First-principles data

Formula  Space group  Case  Method  Remark  Result
vacancy-ordered double perovskite Rb2ZrCl6  Fm-3m  (331) surface, ending in 2 Cl (out of RbCl3) over RbCl (out of RbCl3) and Zr  r²SCAN+rVV10  -  surface relaxation Δz of the outer Cl atoms (relative to the slab center, outward positive) -0.03 angstrom
AlN  -  Ni migration by the interstitial mechanism, wurtzite, charge 0  RPA+ on r²SCAN's orbitals  this method missed its lab check  hopping barrier within the (0 0 1) plane 0.95 eV
SrZn2As2  P-3m1  interstitial Zn  r²SCAN with HSE06 band edges  -  zero-phonon line (ZPL) for hole capture at q = 0 0.74 eV; relaxation energy for hole capture in charge state 0 0.14 eV; PL peak position for radiative hole capture by the 0 charge state 0.60 eV; emission FWHM at 300 K for hole capture in charge state 0 0.20 eV
(110)-oriented orthorhombic AgC6F5 surface  Cmcm  terminated by F over F, C, CF and C  r²SCAN+rVV10  -  mean in-plane tensile surface stress 0.0 N/m
(100)-oriented triclinic AuSb2F12 surface  P-1  terminated by F over 2 F  r²SCAN+rVV10  -  E_surf 0.18 J m⁻²
CuAl0.75In0.25S2  I-42d  random-alloy phase  DFT-r2SCAN  -  mean Al–S NN distance 2.27 angstrom; mean In–S NN distance 2.46 angstrom
Ni0.2Mg0.8Au2F8  P21/c  random-alloy phase  r²SCAN+U  -  mixing enthalpy 0.0 meV atom⁻¹; Ω (regular solution model) 0.002 eV per shared site; net spin magnetic moment per atom 0.00 μB per atom; density ρ 6.26 g cm⁻³; relative volume deviation from Vegard's law 0.0 %
HfO2  -  N migration by the interstitial mechanism, monoclinic, charge +3  DFT-r2SCAN  this method missed its lab check  hopping barrier within the (1 0 0) plane 1.73 eV
rutile SnO2  P42/mnm  defect pair of zinc replacing tin and tantalum replacing tin  DFT-HSE06  -  association energy (Ta_Sn[+] + Zn_Sn[0] → (Ta_Sn–Zn_Sn)[+], positive = bound) 0.50 eV; association energy (Ta_Sn[+] + Zn_Sn[-] → (Ta_Sn–Zn_Sn)[0], positive = bound) 1.05 eV; association energy (Ta_Sn[+] + Zn_Sn[2-] → (Ta_Sn–Zn_Sn)[-], positive = bound) 1.39 eV
Hf3Al4C6  R-3m  (10-17) surface, ending in Al over C and C  DFT-r2SCAN  -  workfunction 4.04 eV
In3AlN4  Cm  Si on Al's site, in equilibrium with the phases into which the crystal would decompose  r²SCAN with HSE06 band edges  -  defect formation energy ΔH_D,q (q = +1, E_F = E_V) -1.22 eV; defect formation energy ΔH_D,q (q = 0, E_F = E_V) 0.18 eV
MgBeSn2As4  I-4  Li on Mg's site, in the growth that favours it most  r²SCAN+rVV10 with HSE06 band edges  further charges may be stable  ΔH_f (E_F = E_VBM + E_g/2) 0.38 eV